[r²SCAN] GaAs (No. 216), sulfur on the arsenic sublattice at the Ga-core 90° Shockley partial dislocation, Burgers vector 1/6⟨112⟩, line along ⟨110⟩, glide plane (111), core structure: glide set, with the double-period reconstruction, one defect per 16.0 Å of line: distance from S to its nearest atom (in the bulk, charge +1) = 2.49 Å, Löwdin charge of S (in the bulk, charge +1) = -0.10 e
[GGA-PBEsol] Mo (Im-3m), S on Mo's site at the 1/2⟨111⟩ 71° mixed dislocation, Burgers vector 1/2⟨111⟩, line along ⟨111⟩, glide plane (110), one defect per 8.1 Å of line: distance from S to its nearest atom (in the bulk) = 2.65 Å, Löwdin charge of S (in the bulk) = -0.08 e
[r²SCAN] Si (No. 227), S_i at the 90° Shockley partial, Burgers vector 1/6⟨112⟩, line along ⟨110⟩, glide plane (111), core structure: glide set, with the double-period reconstruction, one defect per 15.4 Å of line: distance from S to its nearest atom (in the bulk, charge 0) = 2.1 Å, Löwdin charge of S (in the bulk, charge 0) = -0.22 e, relaxation volume (in the bulk, charge 0) = 18.8 Å³